First-principles data

Formula; Case; Method; Remark; Closest bonding distance of adsorbate N to surface Hf [Å]; Maximum change in Si–N bond length upon adsorption [Å]; Maximum change in C–N bond length upon adsorption [Å]; Maximum change in Si–H bond length upon adsorption [Å]
SiH3(NMe2) adsorbed on fluorinated monoclinic HfO2(-111), with 18.3 F per nm²; molecularly adsorbed at 0.76 per nm²; r2SCAN+rVV10; "the surface is metastable, as it has a lower form; a bond of the surface opens"; 2.42; 0.113; 0.051; -0.026